Relaxed structures from a DFT study of Pd on Al's site in ScAl7N8 (Cm)

They can include metastable forms and reference structures, such as a clean host or a free molecule. Learned potentials proposed many of the starting structures, and made any amorphous part.

A periodic cell (Al55N64PdSc8, charge -1, atomic moments summing to 1.7 μB), relaxed in r2SCAN:
128
Lattice="-10.0372 -6.3218 -0.0035 10.0372 -6.3218 0.0035 0.0141 -6.3218 10.9645" pbc="T T T"
N -2.946 -9.477 0.009
Al 0.031 -9.49 0.031
N 1.97 -9.488 0.013
Sc -5.029 -9.424 0.005
N -2.761 -6.322 0.011
N 2.028 -6.322 0.006
Al 5.039 -6.321 0.036
N 6.994 -6.322 0.022
Sc -5.029 -3.219 0.006
N -2.945 -3.166 0.01
Al 0.03 -3.153 0.031
N 1.97 -3.155 0.013
Al -2.476 -11.048 0.945
Al 2.543 -7.89 0.94
Al 7.562 -7.917 0.949
Al 2.543 -4.753 0.94
Al 2.529 -11.072 0.973
N -0.587 -10.983 0.991
N -0.553 -8.022 1.012
Al -7.509 -7.892 0.969
Al -2.441 -7.92 0.959
N 4.433 -7.821 0.98
N 4.433 -4.821 0.979
Al -2.441 -4.724 0.96
N -0.553 -4.622 1.012
N -0.587 -1.66 0.99
N -5.682 -7.919 1.147
N -5.681 -4.721 1.15
Al -4.997 -11.07 2.743
Al 5.04 -7.895 2.747
N -3.084 -11.073 2.758
N 1.905 -11.057 2.783
Al 0.012 -11.05 2.759
Al -10.025 -7.915 2.756
N -8.131 -7.908 2.779
Al -4.973 -7.876 2.803
N -3.066 -7.882 2.772
Al 0.05 -7.927 2.759
N 1.955 -7.923 2.766
N 6.954 -7.893 2.762
Al -4.972 -4.765 2.805
N -3.065 -4.761 2.772
Al 0.05 -4.717 2.759
N 1.955 -4.721 2.767
N 4.403 -6.322 3.546
Al -2.51 -9.48 3.644
N -0.631 -9.483 3.552
Al 7.528 -9.485 3.648
N -5.643 -6.321 3.603
Al 2.521 -6.322 3.643
N -0.63 -3.161 3.552
Al -2.458 -12.643 3.661
N -0.545 -12.643 3.671
Al 2.507 -12.643 3.658
Al -7.45 -9.471 3.66
N -5.534 -9.483 3.686
Al 2.587 -9.495 3.664
N 4.503 -9.481 3.69
Al -2.421 -6.322 3.668
N -0.503 -6.322 3.671
N -2.962 -12.644 5.485
Al 0.032 -12.644 5.511
N 1.98 -12.644 5.511
Sc 5.03 -12.644 5.52
N -7.977 -9.473 5.479
Al -4.974 -9.464 5.503
N -3.021 -9.475 5.501
Sc -0.005 -9.482 5.482
N 2.06 -9.492 5.483
Al 5.063 -9.501 5.506
N 7.016 -9.491 5.504
Sc 10.033 -9.484 5.486
N -2.937 -6.322 5.491
Al 0.047 -6.322 5.52
N 2.002 -6.322 5.503
Sc 4.997 -6.322 5.5
Al -2.463 -14.211 6.423
Al 2.556 -14.237 6.434
Al -2.463 -11.076 6.424
Al 7.578 -11.079 6.44
Al -7.476 -11.036 6.423
Al 2.556 -11.05 6.434
N -5.601 -10.928 6.422
N 4.437 -8.037 6.424
Al -2.459 -7.887 6.436
Al 2.562 -7.93 6.427
N -0.581 -14.133 6.464
N -0.581 -11.154 6.464
N 4.438 -10.973 6.486
N -5.599 -7.992 6.483
N -0.58 -7.807 6.475
N -0.58 -4.837 6.474
N -3.066 -14.245 8.227
Al 0.042 -14.209 8.223
N 1.946 -14.214 8.241
Al -10.011 -11.077 8.23
N -8.118 -11.063 8.223
Al 0.042 -11.079 8.224
N 1.946 -11.074 8.241
Al -4.979 -11.024 8.174
N -3.066 -11.043 8.228
Al 5.044 -11.042 8.249
N 6.958 -11.049 8.249
Al -4.993 -7.924 8.246
N -3.079 -7.917 8.246
Al 0.026 -7.889 8.233
N 1.919 -7.903 8.227
Al 5.058 -7.943 8.177
N -5.607 -12.645 8.783
N -0.594 -12.644 8.992
N -5.648 -9.49 9.02
N 4.389 -9.476 9.023
N -0.628 -6.322 9.031
Al -2.436 -15.798 9.147
N -0.521 -15.802 9.147
Al 2.512 -15.812 9.126
Al -7.451 -12.644 9.08
Al -2.486 -12.645 9.11
Al 7.525 -12.644 9.134
Al -2.436 -9.49 9.148
N -0.521 -9.486 9.147
Al 2.511 -9.476 9.125
Al 2.569 -12.644 9.152
N 4.492 -12.644 9.153
N -7.93 -12.643 10.94
Pd -5.013 -12.641 10.85
Sc -10.014 -12.643 10.954
Sc -0.068 -12.644 10.963

A periodic cell (Al55N64PdSc8, charge +1), relaxed in r2SCAN:
128
Lattice="-10.0372 -6.3218 -0.0035 10.0372 -6.3218 0.0035 0.0141 -6.3218 10.9645" pbc="T T T"
N -2.951 -9.485 0.008
Al 0.014 -9.477 0.029
N 1.981 -9.489 0.029
Sc -5.014 -9.438 0.012
N 2.083 -6.322 0.008
Al 5.055 -6.322 0.03
N 6.998 -6.322 0.02
Sc -5.013 -3.205 0.013
N -2.95 -3.158 0.008
Al 0.014 -3.166 0.029
N 1.982 -3.155 0.029
Al -2.454 -11.063 0.939
Al 2.566 -7.887 0.949
Al 7.584 -7.902 0.942
Al 2.566 -4.756 0.949
N -0.552 -11.002 0.972
Al 2.53 -11.032 1.012
N -0.61 -7.982 0.983
Al -7.508 -7.932 1.007
Al -2.5 -7.912 0.955
N 4.452 -7.831 0.977
N 4.452 -4.811 0.976
Al -2.499 -4.73 0.956
N -0.61 -4.661 0.983
N -0.551 -1.639 0.97
N -5.643 -7.833 1.172
N -5.643 -4.808 1.175
Al -4.975 -11.076 2.741
Al 0.03 -7.918 2.745
Al 5.062 -7.889 2.745
Al 0.03 -4.725 2.745
N -3.067 -11.075 2.751
Al 0.014 -11.055 2.761
N 1.916 -11.061 2.786
Al -10.022 -7.91 2.757
N -8.121 -7.904 2.782
N -3.062 -7.878 2.778
N 1.943 -7.922 2.752
N 6.97 -7.891 2.754
N -3.062 -4.765 2.779
N 1.943 -4.722 2.753
Al -4.947 -7.861 2.867
Al -4.947 -4.781 2.869
N -0.623 -9.482 3.535
N 4.399 -6.322 3.527
N -0.623 -3.16 3.534
Al -2.498 -9.485 3.642
Al 7.539 -9.481 3.645
N -5.64 -6.321 3.64
Al 2.512 -6.322 3.635
Al -2.444 -12.644 3.661
N -0.532 -12.643 3.676
Al 2.509 -12.644 3.683
Al -7.461 -9.481 3.665
N -5.539 -9.485 3.667
Al 2.576 -9.484 3.669
N 4.499 -9.48 3.671
Al -2.411 -6.322 3.681
N -0.502 -6.322 3.668
N -2.961 -12.644 5.481
Al 0.038 -12.644 5.521
N 1.984 -12.644 5.525
N -7.98 -9.471 5.477
Al -4.97 -9.466 5.505
N -3.018 -9.476 5.496
Sc -0.011 -9.485 5.478
N 2.057 -9.495 5.48
Al 5.067 -9.499 5.507
N 7.019 -9.489 5.499
Sc 10.026 -9.481 5.481
N -2.937 -6.322 5.495
Al 0.05 -6.322 5.516
N 2.004 -6.322 5.496
Sc 5.002 -6.322 5.477
Sc 5.031 -12.644 5.562
Al -2.456 -14.21 6.416
Al 2.551 -14.24 6.443
Al -2.456 -11.077 6.416
Al 7.585 -11.079 6.439
Al -7.484 -11.033 6.405
Al 2.551 -11.047 6.443
N -5.605 -10.941 6.424
N 4.433 -8.025 6.426
Al -2.453 -7.887 6.436
Al 2.554 -7.933 6.408
N -0.577 -14.131 6.476
N -0.577 -11.156 6.476
N 4.436 -10.957 6.5
N -5.601 -8.008 6.497
N -0.573 -7.807 6.475
N -0.573 -4.837 6.475
N -3.065 -14.256 8.223
Al 0.028 -14.203 8.238
Al -10.008 -11.072 8.226
N -8.104 -11.06 8.219
Al 0.029 -11.084 8.237
Al -4.953 -10.991 8.153
N -3.065 -11.033 8.224
Al 5.085 -7.976 8.155
N -3.063 -7.914 8.248
Al 0.029 -7.894 8.229
N 1.933 -7.907 8.222
N 1.94 -14.21 8.256
N 1.939 -11.079 8.256
N 6.974 -11.052 8.252
Al 5.062 -11.045 8.254
Al -4.975 -7.922 8.252
N -5.56 -12.647 8.815
Al -7.449 -12.645 8.999
N -0.645 -12.644 9.043
N -5.634 -9.494 9.044
N 4.402 -9.473 9.046
Al -2.427 -15.807 9.144
Al 2.514 -15.803 9.129
Al -2.535 -12.644 9.094
Al 2.595 -12.644 9.144
Al 7.546 -12.644 9.142
Al -2.427 -9.481 9.144
Al 2.514 -9.485 9.128
N -0.594 -6.322 9.058
N -0.514 -15.804 9.151
N 4.508 -12.644 9.152
N -0.514 -9.484 9.151
Pd -5.294 -12.641 10.838
Sc -9.909 -12.642 10.942
N -7.708 -12.644 10.918
N -3.094 -12.643 10.943
Sc 0.031 -12.643 10.96

A periodic cell (Al55N64PdSc8, charge +3), relaxed in r2SCAN:
128
Lattice="-10.0372 -6.3218 -0.0035 10.0372 -6.3218 0.0035 0.0141 -6.3218 10.9645" pbc="T T T"
Sc -4.983 -9.49 0.001
N -2.932 -9.49 0.003
Al 0.03 -9.468 0.018
N 2.001 -9.473 0.018
N -3.131 -6.322 0.009
Al 5.087 -6.322 0.019
N 7.034 -6.322 0.017
Sc -4.984 -3.154 0.001
N -2.932 -3.154 0.004
Al 0.029 -3.175 0.018
N 2.001 -3.171 0.019
Al -2.427 -11.065 0.941
Al 2.586 -7.878 0.948
Al 7.61 -7.9 0.945
Al 2.585 -4.767 0.949
N -0.524 -10.988 0.971
Al 2.474 -11.019 0.988
N -0.588 -7.974 0.977
Al -7.566 -7.947 0.985
Al -2.461 -7.936 0.962
N 4.474 -7.821 0.978
N 4.474 -4.824 0.978
Al -2.462 -4.707 0.962
N -0.588 -4.67 0.977
N -0.524 -1.654 0.97
N -5.654 -7.819 1.108
N -5.652 -4.826 1.109
Al -4.944 -11.089 2.739
N -3.041 -11.077 2.748
Al 0.053 -7.915 2.745
N 1.963 -7.918 2.746
Al 5.094 -7.879 2.742
Al 0.053 -4.729 2.745
N 1.963 -4.727 2.747
N 1.943 -11.053 2.776
Al 0.029 -11.047 2.761
Al -10.009 -7.918 2.757
N -8.095 -7.913 2.773
N -3.042 -7.886 2.768
N 6.996 -7.889 2.752
N -3.041 -4.758 2.768
Al -4.9 -7.89 2.86
Al -4.9 -4.754 2.86
N -0.599 -9.478 3.536
N -5.629 -6.322 3.54
N 4.417 -6.323 3.527
N -0.599 -3.166 3.535
Al -2.471 -9.494 3.645
Al 7.566 -9.472 3.649
Al 2.526 -6.323 3.634
Al -2.418 -12.644 3.661
N -0.499 -12.643 3.671
Al 2.509 -12.644 3.659
Al -7.448 -9.493 3.661
N -5.521 -9.489 3.654
Al 2.59 -9.473 3.663
N 4.517 -9.477 3.656
Al -2.386 -6.322 3.676
N -0.485 -6.322 3.662
N -2.941 -12.643 5.48
Al 0.066 -12.643 5.518
N 2.025 -12.644 5.506
Sc 5.025 -12.644 5.515
Sc -10.023 -9.48 5.476
N -7.948 -9.476 5.474
Al -4.945 -9.473 5.509
N -3.005 -9.483 5.492
Sc 0.015 -9.485 5.479
N 2.091 -9.489 5.478
Al 5.091 -9.491 5.512
N 7.032 -9.482 5.496
N -2.944 -6.322 5.479
Al 0.064 -6.322 5.51
N 2.021 -6.322 5.493
Sc 5.026 -6.322 5.47
Al -2.432 -14.208 6.413
Al 2.574 -14.241 6.436
Al -2.431 -11.079 6.413
Al 7.597 -11.08 6.428
Al -7.478 -11.041 6.406
Al 2.574 -11.047 6.436
Al -2.44 -7.885 6.425
Al 2.561 -7.924 6.409
N -0.554 -14.126 6.475
N -0.554 -11.16 6.475
N -5.591 -10.961 6.453
N 4.464 -10.961 6.485
N -5.573 -8.004 6.482
N 4.447 -8.004 6.456
N -0.559 -7.807 6.465
N -0.559 -4.836 6.465
N -3.053 -14.251 8.228
Al 0.051 -14.203 8.233
N 1.962 -14.203 8.247
Al -9.999 -11.069 8.216
N -8.085 -11.058 8.222
Al 0.051 -11.084 8.233
N 1.962 -11.084 8.246
Al 5.092 -11.057 8.239
N 6.996 -11.05 8.244
Al -4.925 -10.96 8.171
N -3.053 -11.036 8.228
Al 5.112 -8.004 8.174
Al -4.945 -7.908 8.236
N -3.041 -7.915 8.241
Al 0.038 -7.896 8.22
N 1.953 -7.907 8.225
N -5.557 -12.643 8.937
Al -7.491 -12.643 9.018
N -0.64 -12.644 9.049
N -5.615 -9.478 9.05
N -0.574 -6.322 9.042
Al -2.402 -15.811 9.135
N -0.493 -15.8 9.146
Al 2.527 -15.791 9.119
Al -2.516 -12.644 9.081
Al 2.623 -12.644 9.136
N 4.536 -12.643 9.147
Al 7.566 -12.644 9.13
Al -2.402 -9.476 9.136
N -0.492 -9.487 9.146
Al 2.526 -9.496 9.119
N 4.422 -9.486 9.054
Sc -9.943 -12.643 10.936
N -7.733 -12.644 10.93
Pd -5.288 -12.644 10.925
Sc 0.073 -12.644 10.955
N 2.129 -12.644 10.964

A periodic cell (Al55N64PdSc8, charge -3), relaxed in r2SCAN:
128
Lattice="-10.0372 -6.3218 -0.0035 10.0372 -6.3218 0.0035 0.0141 -6.3218 10.9645" pbc="T T T"
N -2.915 -9.485 0.011
Al 0.036 -9.504 0.033
N 1.956 -9.494 0
Sc -0.194 -6.322 0.009
N 2.004 -6.321 0.009
Al 5.025 -6.321 0.038
N 6.991 -6.322 0.02
N -2.916 -3.159 0.012
Al 0.036 -3.14 0.033
N -2.467 -6.32 0.092
Al 2.546 -11.087 0.949
Al -2.482 -11.048 0.945
Al -7.493 -7.879 0.946
Al 2.538 -7.895 0.926
Al 7.555 -7.917 0.948
Al 2.539 -4.747 0.926
N -0.598 -10.989 1.002
N -0.51 -8.066 1.042
Al -2.409 -7.933 0.972
N 4.433 -7.825 0.973
N 4.434 -4.817 0.972
Al -2.407 -4.709 0.973
N -0.509 -4.577 1.042
N -0.599 -1.655 1.002
N -5.711 -7.967 1.13
N -5.707 -4.68 1.126
Al -5.004 -11.062 2.735
Al 5.033 -7.902 2.739
Al -4.98 -4.768 2.749
N -3.084 -11.073 2.76
Al 0.015 -11.051 2.76
N 1.901 -11.057 2.783
Al -10.023 -7.914 2.756
N -8.138 -7.908 2.78
Al -4.981 -7.876 2.751
N -3.06 -7.89 2.778
Al 0.073 -7.937 2.768
N 1.975 -7.924 2.776
N 6.953 -7.892 2.764
N -3.06 -4.754 2.777
Al 0.073 -4.707 2.768
N 1.976 -4.719 2.777
Al 2.513 -12.644 3.64
Al -2.51 -9.48 3.649
N -0.628 -9.488 3.568
N -5.641 -6.321 3.581
Al 2.54 -6.322 3.649
N 4.419 -6.322 3.559
N -0.628 -3.156 3.568
Al -2.464 -12.643 3.661
N -0.551 -12.643 3.672
Al -7.431 -9.461 3.655
N -5.521 -9.479 3.697
Al 2.606 -9.504 3.658
N 4.516 -9.487 3.699
Al 7.527 -9.485 3.652
Al -2.418 -6.322 3.654
N -0.492 -6.322 3.672
Sc -5.037 -12.644 5.523
N -2.956 -12.644 5.485
Al 0.036 -12.644 5.506
N 1.986 -12.644 5.503
N -7.962 -9.477 5.482
Al -4.97 -9.467 5.51
N -3.018 -9.473 5.501
Sc 0.012 -9.477 5.488
N 2.076 -9.489 5.485
Al 5.067 -9.499 5.513
N 7.02 -9.492 5.504
Sc -5.005 -6.322 5.489
N -2.934 -6.322 5.483
Al 0.054 -6.322 5.521
N 2.011 -6.322 5.511
Sc 0.012 -3.167 5.488
Al -2.459 -14.212 6.426
Al 2.561 -14.235 6.434
Al -2.459 -11.075 6.427
Al 2.561 -11.052 6.434
Al 7.572 -11.078 6.438
Al -7.455 -11.038 6.446
N -5.583 -10.923 6.441
N 4.454 -8.043 6.444
Al -2.465 -7.887 6.435
Al 2.583 -7.928 6.449
N -0.573 -14.137 6.451
N -0.574 -11.151 6.451
N 4.443 -10.983 6.478
N -5.595 -7.982 6.475
N -0.588 -7.804 6.47
N -0.588 -4.84 6.469
N -3.052 -14.258 8.21
Al -4.979 -14.231 8.239
Al 0.032 -14.202 8.223
N 1.939 -14.213 8.234
N -8.144 -11.056 8.223
Al -4.98 -11.056 8.238
Al 0.032 -11.086 8.223
N 1.939 -11.076 8.233
N 6.951 -11.05 8.247
N -3.053 -11.03 8.211
Al 5.034 -11.04 8.249
Al -5.004 -7.925 8.246
N -3.086 -7.916 8.244
Al 0.015 -7.891 8.232
N 1.893 -7.911 8.227
Al 0.016 -4.753 8.231
N -5.711 -12.643 8.745
N -0.606 -12.644 8.965
N -5.665 -9.481 9.005
N 4.372 -9.485 9.008
N -0.646 -6.322 9.018
Al -2.437 -15.792 9.148
N -0.526 -15.803 9.143
Al 2.504 -15.813 9.125
Al -7.48 -12.645 9.113
N 4.481 -12.644 9.15
Al 7.513 -12.644 9.132
Al -2.437 -9.496 9.148
N -0.527 -9.485 9.143
Al 2.504 -9.475 9.125
Al -2.553 -12.644 9.171
Al 2.546 -12.644 9.165
Pd -4.648 -12.656 10.687
N -8.007 -12.644 10.948
Sc -4.998 -15.697 10.952
Sc 10.023 -12.644 10.962
Sc -5 -9.588 10.953
N 1.969 -9.472 10.964

A periodic cell (Al55N64PdSc8, charge -2, atomic moments summing to 0.9 μB), relaxed in r2SCAN:
128
Lattice="-10.0372 -6.3218 -0.0035 10.0372 -6.3218 0.0035 0.0141 -6.3218 10.9645" pbc="T T T"
N -2.917 -9.486 0
Al 0.036 -9.494 0.031
N 1.961 -9.488 0.005
Sc -5.014 -9.39 -0.001
N -8.014 -6.32 -0.003
N 2.01 -6.318 0.006
Al 5.032 -6.314 0.036
N 6.996 -6.319 0.019
Sc -5.025 -3.23 0.013
N -2.928 -3.156 0.007
N 1.944 -3.156 0
Al 0.027 -3.145 0.029
Al -2.478 -11.044 0.944
Al -2.419 -7.921 0.934
Al 2.536 -7.889 0.931
Al 7.556 -7.913 0.947
Al 2.537 -4.745 0.93
Al 2.538 -11.079 0.964
N -0.595 -10.977 1
N -0.529 -8.036 1.022
Al -7.548 -7.893 0.965
N 4.429 -7.809 0.979
N 4.43 -4.816 0.974
Al -2.41 -4.701 0.955
N -0.524 -4.593 1.033
N -0.597 -1.658 1
N -5.705 -4.673 1.132
N -5.765 -7.982 1.151
Al -5.006 -11.065 2.735
N -3.077 -7.88 2.75
Al 5.033 -7.894 2.742
N -3.089 -11.071 2.756
N 1.899 -11.052 2.791
Al 0.011 -11.045 2.76
N -8.153 -7.911 2.797
Al -5 -7.883 2.775
Al 0.06 -7.927 2.759
N 1.963 -7.921 2.771
N 6.95 -7.889 2.762
Al 10.037 -7.914 2.769
Al -4.991 -4.753 2.769
N -3.069 -4.756 2.761
Al 0.062 -4.71 2.766
N 1.965 -4.719 2.774
Al 2.503 -12.642 3.649
Al -2.518 -9.474 3.637
N -0.637 -9.477 3.557
Al 7.519 -9.486 3.649
N -5.647 -6.318 3.587
Al 2.529 -6.321 3.645
N 4.408 -6.318 3.552
N -0.639 -3.16 3.563
Al -2.461 -12.639 3.658
N -0.552 -12.638 3.673
Al -7.444 -9.468 3.66
N -5.53 -9.487 3.703
Al 2.598 -9.494 3.662
N 4.511 -9.473 3.708
Al -2.428 -6.32 3.65
N -0.504 -6.32 3.668
N -2.953 -12.643 5.485
Al 0.036 -12.642 5.508
N 1.987 -12.643 5.511
Sc 5.03 -12.645 5.501
N -7.961 -9.483 5.488
Al -4.975 -9.478 5.519
N -3.023 -9.476 5.499
Sc 0.008 -9.475 5.478
N 2.075 -9.484 5.489
Al 5.065 -9.488 5.524
N 7.017 -9.489 5.506
N -2.936 -6.323 5.48
Al 0.048 -6.323 5.516
N 2.004 -6.324 5.507
Sc 5.009 -6.325 5.501
Sc 0.009 -3.168 5.482
Al -2.454 -14.213 6.423
Al 2.566 -14.239 6.434
Al -2.459 -11.074 6.424
Al 7.577 -11.08 6.436
Al -7.466 -11.046 6.439
Al 2.566 -11.048 6.432
Al -2.461 -7.887 6.433
Al 2.574 -7.923 6.445
N -0.571 -14.138 6.453
N -0.576 -11.147 6.453
N -5.589 -10.952 6.455
N 4.447 -10.976 6.481
N -5.591 -7.992 6.48
N 4.451 -8.018 6.463
N -0.581 -7.806 6.472
N -0.579 -4.84 6.472
Al -4.969 -14.242 8.234
N -3.047 -14.243 8.223
Al 0.062 -14.216 8.213
N 1.961 -14.221 8.236
N -8.112 -11.076 8.234
Al -4.976 -11.053 8.227
Al 0.059 -11.073 8.212
N 1.957 -11.069 8.234
N -3.057 -11.048 8.227
N 6.957 -11.049 8.243
Al -4.996 -7.93 8.25
N -3.081 -7.919 8.241
Al 0.029 -7.886 8.233
N 1.921 -7.896 8.237
Al 0.033 -4.762 8.232
Al 5.041 -11.042 8.25
N -5.605 -12.651 8.908
N -0.554 -12.645 8.949
N -5.644 -9.496 9.02
N 4.388 -9.482 9.021
N -0.638 -6.323 9.02
Al -2.426 -15.799 9.143
N -0.512 -15.805 9.137
Al 2.519 -15.819 9.131
Al -7.447 -12.649 9.143
Al -2.447 -12.644 9.1
Al 7.519 -12.644 9.129
Al -2.434 -9.491 9.147
N -0.522 -9.485 9.138
Al 2.514 -9.474 9.13
Al 2.558 -12.644 9.16
N 4.489 -12.645 9.15
Pd -4.725 -12.784 10.931
N -2.521 -12.615 10.96
Sc -0.136 -12.635 10.958
Sc 10.022 -12.638 10.964

A periodic cell (Al55N64PdSc8, atomic moments summing to 0.8 μB), relaxed in r2SCAN:
128
Lattice="-10.0372 -6.3218 -0.0035 10.0372 -6.3218 0.0035 0.0141 -6.3218 10.9645" pbc="T T T"
N -2.935 -9.489 0.007
Al 0.011 -9.478 0.03
N 1.965 -9.483 0.021
Sc -5.007 -9.449 -0.001
N 2.071 -6.322 0.007
Al 5.047 -6.321 0.036
N 6.991 -6.322 0.022
Sc -5.006 -3.194 0.001
N -2.934 -3.154 0.008
Al 0.011 -3.164 0.029
N 1.966 -3.161 0.021
Al -2.453 -11.065 0.938
Al 2.563 -7.89 0.947
Al 7.584 -7.899 0.942
Al 2.562 -4.753 0.947
N -0.553 -11.009 0.97
Al 2.566 -11.019 1.006
N -0.608 -7.986 0.989
Al -7.472 -7.947 1.002
Al -2.504 -7.911 0.954
N 4.443 -7.821 0.983
N 4.443 -4.822 0.982
Al -2.503 -4.732 0.954
N -0.607 -4.657 0.989
N -0.553 -1.633 0.97
N -5.642 -7.948 1.178
N -5.641 -4.695 1.18
Al -4.984 -11.073 2.745
Al 0.03 -7.92 2.746
Al 5.053 -7.891 2.749
Al 0.031 -4.723 2.746
N -3.07 -11.075 2.751
Al 0.018 -11.055 2.757
N 1.915 -11.059 2.783
Al 5.08 -11.081 2.848
Al -10.019 -7.91 2.753
N -8.122 -7.907 2.779
Al -4.958 -7.883 2.844
N -3.062 -7.88 2.782
N 1.942 -7.922 2.757
N 6.967 -7.89 2.755
N -3.062 -4.763 2.782
N 1.942 -4.722 2.757
N -0.625 -9.485 3.536
N 4.401 -6.321 3.54
N -0.624 -3.158 3.536
Al -2.502 -9.484 3.642
Al 7.536 -9.481 3.645
N -5.639 -6.322 3.612
Al 2.517 -6.322 3.638
Al -2.449 -12.643 3.662
N -0.535 -12.643 3.673
Al 2.512 -12.644 3.668
Al -7.455 -9.479 3.667
N -5.536 -9.493 3.692
Al 2.583 -9.486 3.67
N 4.501 -9.472 3.696
Al -2.418 -6.322 3.677
N -0.504 -6.322 3.671
N -2.961 -12.644 5.483
Al 0.038 -12.643 5.516
N 1.984 -12.644 5.516
Sc 5.028 -12.644 5.535
N -7.987 -9.471 5.48
Al -4.97 -9.467 5.508
N -3.014 -9.475 5.5
Sc -0.015 -9.483 5.479
N 2.05 -9.495 5.483
Al 5.068 -9.498 5.51
N 7.024 -9.49 5.503
Sc 10.022 -9.482 5.483
N -2.938 -6.322 5.494
Al 0.05 -6.322 5.518
N 2.003 -6.322 5.5
Sc 4.998 -6.322 5.491
Al -2.459 -14.209 6.421
Al 2.551 -14.238 6.439
Al -2.46 -11.077 6.421
Al 7.582 -11.081 6.441
Al -7.481 -11.031 6.411
Al 2.551 -11.049 6.439
N -5.606 -10.933 6.423
N 4.432 -8.032 6.425
Al -2.456 -7.885 6.438
Al 2.557 -7.935 6.414
N -0.579 -14.129 6.473
N -0.579 -11.157 6.473
N 4.437 -10.967 6.492
N -5.601 -7.998 6.489
N -0.576 -7.804 6.478
N -0.575 -4.839 6.478
N -3.067 -14.257 8.225
Al 0.026 -14.202 8.236
Al -10.008 -11.075 8.23
N -8.11 -11.063 8.222
Al 0.027 -11.085 8.236
N 1.935 -11.081 8.25
Al -4.966 -10.999 8.161
N -3.067 -11.031 8.225
Al 5.055 -11.047 8.249
Al 5.072 -7.969 8.163
Al -4.982 -7.919 8.246
N -3.067 -7.911 8.249
Al 0.029 -7.891 8.234
N 1.927 -7.904 8.225
N 1.936 -14.207 8.25
N 6.971 -11.054 8.252
N -5.564 -12.646 8.771
Al -7.424 -12.645 9.01
N -0.644 -12.644 9.038
N -5.646 -9.486 9.025
N 4.39 -9.481 9.027
Al -2.428 -15.806 9.144
N -0.516 -15.803 9.147
Al 2.51 -15.804 9.128
Al -2.542 -12.644 9.105
Al 2.589 -12.644 9.145
Al 7.545 -12.644 9.149
Al -2.428 -9.482 9.144
N -0.516 -9.484 9.147
Al 2.51 -9.484 9.127
N -0.596 -6.322 9.068
N 4.502 -12.644 9.153
Pd -5.249 -12.641 10.842
Sc -9.879 -12.642 10.948
N -7.69 -12.644 10.927
N -3.058 -12.643 10.953
Sc 0.016 -12.643 10.962

A periodic cell (Al55N64PdSc8, charge +2, atomic moments summing to 0.8 μB), relaxed in r2SCAN:
128
Lattice="-10.0372 -6.3218 -0.0035 10.0372 -6.3218 0.0035 0.0141 -6.3218 10.9645" pbc="T T T"
Sc -5.003 -9.477 0.001
N -2.948 -9.489 0.004
Al 0.013 -9.472 0.022
N 1.983 -9.48 0.021
N 2.093 -6.322 0.002
Al 5.064 -6.322 0.023
N 7.008 -6.322 0.016
Sc -5.003 -3.167 0.002
N -2.948 -3.154 0.004
Al 0.013 -3.171 0.021
N 1.983 -3.164 0.021
Al -2.445 -11.065 0.939
Al 2.568 -7.882 0.948
Al 7.592 -7.9 0.943
Al 2.568 -4.762 0.948
N -0.543 -10.996 0.971
Al 2.492 -11.021 0.999
N -0.607 -7.978 0.98
Al -7.546 -7.944 0.994
Al -2.487 -7.926 0.958
N 4.454 -7.823 0.978
N 4.454 -4.82 0.977
Al -2.488 -4.717 0.959
N -0.607 -4.665 0.979
N -0.542 -1.646 0.97
N -5.654 -7.835 1.132
N -5.653 -4.808 1.135
Al -4.966 -11.084 2.739
N -3.061 -11.077 2.748
Al 0.034 -7.917 2.745
N 1.945 -7.919 2.749
Al 5.072 -7.882 2.744
Al 0.033 -4.727 2.744
N 1.945 -4.725 2.749
Al 0.017 -11.051 2.761
N 1.924 -11.056 2.779
Al -10.02 -7.913 2.757
N -8.113 -7.909 2.775
N -3.061 -7.883 2.771
N 6.977 -7.889 2.752
N -3.06 -4.761 2.772
Al -4.932 -7.876 2.86
Al -4.931 -4.766 2.861
N -0.618 -9.481 3.535
N 4.401 -6.322 3.528
N -0.618 -3.163 3.534
Al -2.492 -9.49 3.642
Al 7.546 -9.476 3.647
N -5.641 -6.321 3.584
Al 2.513 -6.322 3.634
Al -2.435 -12.644 3.661
N -0.521 -12.643 3.672
Al 2.504 -12.644 3.669
Al -7.461 -9.488 3.662
N -5.536 -9.487 3.658
Al 2.577 -9.478 3.666
N 4.502 -9.478 3.662
Al -2.407 -6.322 3.677
N -0.502 -6.322 3.664
N -2.955 -12.644 5.48
Al 0.047 -12.644 5.518
N 1.999 -12.644 5.513
Sc 5.02 -12.644 5.534
N -7.971 -9.474 5.475
Al -4.964 -9.472 5.506
N -3.018 -9.481 5.493
Sc -0.004 -9.485 5.478
N 2.067 -9.492 5.478
Al 5.073 -9.493 5.509
N 7.02 -9.485 5.496
Sc 10.033 -9.481 5.481
N -2.948 -6.322 5.485
Al 0.05 -6.322 5.511
N 2.005 -6.322 5.494
Sc 5.011 -6.322 5.472
Al -2.449 -14.209 6.413
Al 2.555 -14.24 6.437
Al -2.449 -11.079 6.413
Al 7.584 -11.079 6.431
Al -7.486 -11.038 6.403
N -5.603 -10.954 6.438
Al 2.556 -11.047 6.437
N 4.435 -8.012 6.441
Al -2.453 -7.886 6.428
Al 2.552 -7.928 6.406
N -0.571 -14.129 6.474
N -0.571 -11.159 6.474
N 4.444 -10.959 6.489
N -5.594 -8.007 6.486
N -0.573 -7.807 6.468
N -0.573 -4.837 6.468
N -3.065 -14.253 8.225
Al 0.032 -14.202 8.234
N 1.943 -14.207 8.249
Al -10.009 -11.07 8.218
N -8.1 -11.06 8.22
Al 0.032 -11.085 8.234
N 1.943 -11.082 8.248
Al 5.07 -11.052 8.242
N 6.978 -11.051 8.245
Al -4.944 -10.977 8.161
N -3.065 -11.035 8.225
Al 5.093 -7.99 8.163
Al -4.968 -7.914 8.239
N -3.06 -7.915 8.242
Al 0.028 -7.895 8.222
N 1.938 -7.906 8.223
N -5.564 -12.646 8.887
Al -7.475 -12.644 9.009
N -0.649 -12.644 9.047
N -5.631 -9.487 9.044
N 4.406 -9.48 9.047
N -0.59 -6.322 9.048
Al -2.42 -15.81 9.137
N -0.51 -15.802 9.146
Al 2.513 -15.797 9.122
Al -2.532 -12.644 9.088
Al 2.6 -12.644 9.138
N 4.514 -12.644 9.148
Al 7.55 -12.644 9.133
Al -2.421 -9.478 9.137
N -0.51 -9.485 9.146
Al 2.513 -9.492 9.122
Sc -9.93 -12.642 10.937
N -7.721 -12.644 10.927
Pd -5.293 -12.642 10.9
N -3.117 -12.643 10.961
Sc 0.046 -12.643 10.957
